Calculated properties

* NdMgCu₄ (No. 216), (110) slab: r2SCAN meta-GGA surface formation energy 1.38 J m-2
* C15 LaMg₂ (No. 227), (111) slab: r2SCAN meta-GGA surface formation energy 0.90 J m-2
* Sc₉As₅O₅ (No. 85), (001) slab: r2SCAN meta-GGA adsorption energy of the undissociated NH₃ molecule with the r²SCAN meta-GGA -0.73 eV
* TeSO₄ (No. 9): G0W0 from r²SCAN, before the exciton calculated G₀W₀ quasiparticle gap (excitonic effects neglected) 4.96 eV
* BaPdTeO6 (P312), (0001) surface: r2SCAN meta-GGA surface formation energy 0.89 J m-2
* Co₂SnAs (No. 14), (010) slab: RPBE adsorption energy of intact H₂ (RPBE) -0.13 eV
* Cd₃In₂Se₆ (No. 146): r2SCAN meta-GGA E_f -0.73 eV/atom
* BaSO4 (Pnma), (210) surface: r2SCAN meta-GGA surface formation energy 0.40 J m-2